First-principles data

r2SCAN predicts that MoReSi2 in P4mm has a theoretical band gap of 0.0 eV.
r²SCAN+rVV10 predicts that VS₃ in P2₁/m has a theoretical band gap of 0.5 eV.
r2SCAN gives HgCa₂Si in Fm-3m a theoretical band gap of 0.0 eV.
HSE06 gives IrTaSi in F-43m a theoretical band gap of 1.4 eV.